Simulation summary

## hydrogen interstitial (H_i) in a-In-Ga-Zn-O with In:Ga:Zn = 2:2:1, 168-atom supercell, sample 2, E_F at the CBM, referenced to ½H2
DFT-HSE06 results
remark: a learned potential made the glass; the activation energy is too high, to judge by measurements
lowest formation energy plus long-range migration barrier (charge +1): 0.16 eV

## hydrogen interstitial (H_i) in a-In-Ga-Zn-O with In:Ga:Zn = 5:1:6, 162-atom supercell, sample 3, E_F at the CBM, referenced to ½H2
DFT-HSE06 results
remark: a learned potential made the glass; the activation energy is too high, to judge by measurements
lowest formation energy plus long-range migration barrier (charge +1): -0.17 eV

## H interstitial in low-density amorphous InGaZnO4 (5.53 g/cm³), 168-atom supercell, sample 5, E_F at the CBM, referenced to ½H2
HISS results
remark: a learned potential made the glass; the activation energy is too high, to judge by measurements
lowest formation energy plus long-range migration barrier (charge +1): 0.59 eV

## interstitial H in amorphous In-Ga-Zn oxide (In:Ga:Zn = 1:1:4), mean over samples, Fermi level at the conduction band minimum, against ½H2
HISS results
remark: a learned potential made the glass; the activation energy is too high, to judge by measurements
lowest formation energy plus long-range migration barrier (charge +1): 0.63 eV

## hydrogen interstitial (H_i) in a-In-Ga-Mg-O with In:Ga:Mg = 1:1:1, averaged over samples, E_F at the CBM, relative to ½H2
DD-PBE0 results
remark: a learned potential made the glass; the activation energy is too high, to judge by measurements on In-Ga-Zn oxides
lowest formation energy plus long-range migration barrier (charge +1): 1.18 eV

## hydrogen interstitial (H_i) in amorphous In-Si oxide with In:Si = 5:1, 155-atom supercell, sample 2, E_F at the CBM, referenced to ½H2
DD-PBE0 results
remark: a learned potential made the glass; the activation energy is too high, to judge by measurements on In-Ga-Zn oxides
lowest formation energy plus long-range migration barrier (charge +1): 0.21 eV

## a-In2O3:H_i, 180-atom supercell, sample 5, E_F at the CBM, referenced to ½H2
HSE06 (relaxed in HSE06) results
remark: a learned potential made the glass; the activation energy is too high, to judge by measurements
lowest formation energy plus long-range migration barrier (charge +1): -0.27 eV

## hydrogen interstitial (H_i) in a-In-Sn-Zn-O with In:Sn:Zn = 4:1:1, 150-atom supercell, sample 6, E_F at the CBM, referenced to ½H2
HISS results
remark: a learned potential made the glass; the activation energy is too high, to judge by measurements on In-Ga-Zn oxides
lowest formation energy plus long-range migration barrier (charge +1): 0.33 eV